Calculated properties

Q: What does PET-OMat-S (machine-learned potential) give for K₂BiSbTe₄ (C2/m) (remark: without LO-TO splitting)?
A: The top optical phonon is 139 cm⁻¹.

Q: What does PBE give for Cd4Zn2S5Te (P3m1) (at 1 GPa) (remark: without LO-TO splitting)?
A: The top optical phonon is 317 cm⁻¹.

Task: estimate the MACE-MPA-0 (machine-learned potential) result for InGaAsSb (R3m) (remark: without LO-TO splitting).
Answer: top optical phonon 225 cm⁻¹

Q: What does LDA give for NiAs-type NiSb (remark: without LO-TO splitting)?
A: The top optical phonon is 267 cm⁻¹.